compound  symmetry  method  result
ZnGeN2  R3m  SevenNet-0 (machine-learned potential)  elastic constant C44 58.18 GPa; Poisson's ratio (Hill average) 0.314; longitudinal speed of sound in a polycrystal 6.503 km/s; transverse speed of sound in a polycrystal 3.386 km/s; elastic Debye temperature 493.4 K
As2 In5 P3  R3m  GFN1-xTB (tight binding)  elastic constant C44 17.04 GPa
rock-salt YBi  -  DFT-PBE  elastic constant C44 20.36 GPa
Ir4GeSi3  R3  PET-OMat-S (machine-learned potential)  elastic constant C44 70.59 GPa
Ti4Ga2CN  P-3m1  SevenNet-0 (machine-learned potential)  elastic constant C44 59.71 GPa
Bi1 O3 Ru1  R3c  PET-OMat-S (machine-learned potential)  elastic constant C44 71.78 GPa; Poisson's ratio (Hill average) 0.333; longitudinal speed of sound in a polycrystal 4.744 km/s; transverse speed of sound in a polycrystal 2.372 km/s; elastic Debye temperature 342.6 K
L12 NbZn3  Pm-3m  DFT-PBE  elastic constant C44 109.8 GPa; Poisson's ratio (Hill average) 0.241; longitudinal speed of sound in a polycrystal 5.656 km/s; transverse speed of sound in a polycrystal 3.305 km/s; elastic Debye temperature 441.9 K
Ag1 Cu2 Ni1  P4mm  EAM (force field)  elastic constant C44 55.73 GPa; Poisson's ratio (Hill average) 0.381; longitudinal speed of sound in a polycrystal 4.075 km/s; transverse speed of sound in a polycrystal 1.785 km/s; elastic Debye temperature 253.1 K
Cr1 Mo1 N3 W1  R32  SevenNet-l3i5 (machine-learned potential)  elastic constant C44 102.1 GPa; Poisson's ratio (Hill average) 0.315; longitudinal speed of sound in a polycrystal 6.782 km/s; transverse speed of sound in a polycrystal 3.522 km/s; elastic Debye temperature 550.2 K
Cd3 Hg1 Se2 Te2  P3m1  Stillinger-Weber (force field)  elastic constant C44 20.22 GPa; Poisson's ratio (Hill average) 0.297; longitudinal speed of sound in a polycrystal 3.455 km/s; transverse speed of sound in a polycrystal 1.858 km/s; elastic Debye temperature 197.4 K
Al1 As3 Ga2  I-4m2  SevenNet-l3i5 (machine-learned potential)  elastic constant C44 37.55 GPa; Poisson's ratio (Hill average) 0.293; Vickers hardness (empirical estimate) 4.457 GPa; longitudinal speed of sound in a polycrystal 4.712 km/s; transverse speed of sound in a polycrystal 2.548 km/s; elastic Debye temperature 294.3 K
Ge1 Si1 Sn2  R3m  GFN1-xTB (tight binding)  elastic constant C44 15.52 GPa; Poisson's ratio (Hill average) 0.369; Vickers hardness (empirical estimate) 2.139 GPa; longitudinal speed of sound in a polycrystal 3.670 km/s; transverse speed of sound in a polycrystal 1.673 km/s; elastic Debye temperature 185.5 K